Simulation summary

When perovskite SrZrO3 with 1 W substituting for Zr and 1 Sr vacancy per 8 formula units (zero-stress geometry in P1, lowest-energy atomic arrangement found, axes chosen so that a_pc ≤ b_pc ≤ c_pc) is calculated with LDA (remark: not checked against measurements), the length of lattice vector a is 4.022 Å, the b is 4.028 Å, the lattice parameter c is 4.050 Å, the V_cell/Z is 65.61 Å^3, the average cation–anion–cation bond angle between linked octahedra is 157.4 ° and the maximum absolute deviation of the lattice angles α, β, γ from 90° is 0.3 °.

When Zn2SnO4 (P4122) with Ce at 6.25% of the Sn positions and a dopant density of 7.7×10^20 cm^-3 (periodically repeated neutral dopants, lattice constants fixed at the undoped r2SCAN values, no SOC) is calculated with TASK on r²SCAN geometries (remark: not checked against measurements), the root-mean-square matrix element for electron scattering by dopants, multiplied by the cell volume, at wavevector transfer 0.63 Å⁻¹ and 1.11 eV from the band edge is 62 eV Å³.

When N2H4(ads) → NH2NH(ads) + H(ads) on Mo(110) at a C6H6 precoverage of 1.7 nm⁻² (simulation cell of 1.75 nm² in the surface plane) is calculated with harmonic transition-state theory on optB88-vdW//rev-vdW-DF2 (remark: the same calculation in rev-vdW-DF2 missed its lab check on clean surfaces' barriers; any barrier to entering the layer is left out), the common logarithm of the reaction probability per surface collision from the gas phase at 300 °C, layer blocking not included is 0.0.

When an ordered monolayer of the alkyne C14H26 (R-C≡CH → RCC* + ½ H2, R = dodecyl) on clean nickel (111) surface (coverage 3.85 molecules nm⁻², 1 per surface cell) is calculated with optB88-vdW on rev-vdW-DF2 geometries (remark: this kind of calculation missed its lab check; such changes were mostly too negative; noisy by about 0.05 eV), the work function shift relative to the uncoated surface is -1.37 eV.

We ran r2SCAN on an In atom (bonded to 5 O; 2.44 Å from the defect) at interstitial H (charge +1; as a hydroxyl; nearest metals Zn at 2.4 Å, Ga at 2.4 Å, In at 2.4 Å, In at 2.5 Å and Zn at 2.6 Å) in amorphous In-Ga-Zn oxide (In:Ga:Zn = 5:1:3) (remark: such values missed their lab check, which had only other elements; a learned potential made the glass) and found that its ¹¹⁵In nuclear quadrupole coupling constant (C_Q) is -334 MHz and its EFG asymmetry parameter η is 0.31.

We ran harmonic transition-state theory on RPBE//rev-vdW-DF2 on the elementary step SiH3CH3* → SiH2CH3* + H* on NiSi(111) (Ni/Si termination, CH2CHCH2 precoverage 1.7 nm⁻²) (simulation cell of 1.16 nm² in the surface plane) and found that its log10 of the reverse rate coefficient in s⁻¹ per surface site at 300 °C, for unit coverages of the reacting species is 1.4 and its common logarithm of the reaction probability per surface collision from the gas phase at 300 °C, layer blocking not included is -6.9.

We ran ωB97M-V/SMD//B3LYP-D4 on the second intermediate in the aqueous oxidation of the Si-H bond of SiH(NH2)2-H (a cluster model of hydrogen-rich nitride or polysilazane) by H2O2 (3 further explicit waters, etchant at 1 mol/L, multistep oxidation; at this point: adduct) and found that its Wiberg bond order (WBO) of the silicon–hydrogen bond to the leaving group is 0.86, its IAO-derived charge of the silicon center is 1.27 e, its net atomic charge of the leaving H from IAO population analysis is -0.23 e and its Wiberg bond order (WBO) of the new silicon–oxygen bond is 0.57.

We ran RPBE//r²SCAN+rVV10 on a neutral As atom on Sb's site in clean (110) surface of InSb (1.80 nm² slab cell) (remark: r2SCAN+rVV10 missed its lab check) and found that its total-energy difference E_surface layer − E_6th layer is 0.13 eV, its E(layer 2) − E(layer 6) is 0.00 eV, its E_seg (layer 6 → layer 3), negative if favorable is 0.06 eV and its E_seg, 6th → 4th layer (negative if favorable) is -0.01 eV.

When the ligand transfer F* + SiCl2(CH3)2 → Cl* + SiFCl(CH3)2, which hands Cl to a top Hf atom (originally bonded to 6 F) on amorphous HfOF2 (1.39 nm² cell) is calculated with r²SCAN+rVV10 (remark: one site of one small amorphous model), the bond distance of the new Cl–Hf bond in the final state is 2.30 Å.

We ran HSE06 on r²SCAN geometries on an O atom (bonded to 2 Ga and 1 Zn; 3.33 Å from the defect) at an O vacancy (charge 0; the missing O was bonded to 2 Ga and 1 Zn; nearest metals Ga at 1.4 Å, Ga at 1.7 Å, Zn at 2.1 Å, Ga at 3.5 Å and Ga at 3.8 Å) in amorphous Ga-Zn oxide (Ga:Zn = 2:1) (remark: such values missed their lab check; a learned potential made the glass) and found that its C_Q (e²qQ/h) of ¹⁷O is 5.14 MHz.

When the reaction Zn-O-H* + Sn(NMe2)4 → Zn-O-Sn(NMe2)3* + HNMe2 (next cycle's ligand exchange; following O-H* + ZnMe2 → O-ZnMe* + CH4 and then O-ZnMe* + H2O → O-Zn(OH)* + CH4; the grafted Zn is bonded to one O and one OH of the surface) on α-cristobalite SiO2(101) with 4.9 single silanols per nm² (1.63 nm² cell) is calculated with r²SCAN+rVV10 (remark: charges from the smooth valence density), the net charge on the reacting O atom from Bader analysis of the transition state is -1.28 e, the net charge on the reacting H atom from Bader analysis of the transition state is 0.57 e, the net charge on the reacting Sn atom from Bader analysis of the transition state is 2.15 e and the net charge on the reacting N atom from Bader analysis of the transition state is -1.24 e.

When the surface reaction SiH4* → SiH3* + H* over PtSi(011), Si-terminated, axes b < a < c, with a preadsorbed F density of 10.1 per nm² (simulation cell of 1.58 nm² in the surface plane) is calculated with RPBE//rev-vdW-DF2 (remark: the layer has a lower arrangement that the search missed; the surface itself rearranges; counts from the reactant's rearranged layer; the top may be too high, as its layer is in a higher form than the reactant's; may include a further rebuilding of the surface; the barrier may be too low, as DFT didn't follow the whole path), the E_a,app (from the gas-phase reactant) is 1.66 eV.